According to r2SCAN+rVV10, the reaction Mo(NtBu)2(NMe2)* + H2 → MoH(NtBu)(NHtBu)(NMe2)* on AlN(0001), with NH2 on three in four of the top Al atoms and NH3 on the rest, carrying the product of N-H* + Mo(NtBu)2(NMe2)2 → N-Mo(NtBu)2(NMe2)* + HNMe2 (supercell area of 1.00 nm²) (remark: the polar slab has an unscreened field; the precursor's own reaction is doubtful) has a length of the new H-N bond in the product of 1.01 Å and a length of the new Mo-H bond in the product of 1.74 Å.

According to r2SCAN+rVV10, the reaction O-H* + Mo(NtBu)2(NMe2)2 → O-Mo(NtBu)(NHtBu)(NMe2)2* (Mo(NtBu)2(NMe2)2 = bis(tert-butylimido)bis(dimethylamido)molybdenum) on amorphous Ta₂O₅ with 4.7 OH per 100 Å² of surface (supercell area of 1.27 nm²) (remark: one patch of a glass that a learned potential made; the slab has a lower form) has a length of the new H-N bond in the product of 1.02 Å and a length of the new Mo-O bond in the product of 2.18 Å.